First-principles data

Task: estimate the r2SCAN with semicore states result for the 12 Ga atoms in gallium zinc oxide (amorphous, 1 Ga per 5 Zn) (defect-free, melt-quenched sample 4) (remark: such values missed their lab check; a learned potential made the glass).
Answer: mean absolute ⁷¹Ga NQCC (C_Q) over all Ga nuclei 16.5 MHz